Simulation summary

When the reaction Cl* + MoO2Cl2 → MoO2Cl3* (bound by one of its O in the place of that Cl) on Si(100)-(2×1) with Cl-Si-Si-Cl surface dimers (one Cl per dimer atom) (slab cell with a surface area of 1.18 nm²) is calculated with r2SCAN+rVV10, the Mo–Cl separation at the saddle point for the bond that forms is 2.65 angstrom, the O–Si separation at the saddle point for the bond that forms is 1.71 angstrom, the Cl–Si separation at the saddle point for the bond that breaks is 2.46 angstrom and the lower bound on the magnitude of the imaginary vibrational frequency at the transition state is 48 cm^-1.
When one Cl2 molecule in non-crystalline SiOCN with 11 atom % H (represented by Si40O40N18C10H14) (most stable location in one simulation box, center-to-nearest-atom distance in undisturbed glass: 2.32 Å, shortest contact: Cl···H 2.40 Å) is calculated with r2SCAN+rVV10 (remark: not checked against measurements; the glass is a bond-switching model; for the intact gas, which may also react with the glass), the insertion energy (from the gas phase, negative when bound) is -0.46 eV and the ZPE term in the dissolution energy is 0.03 eV.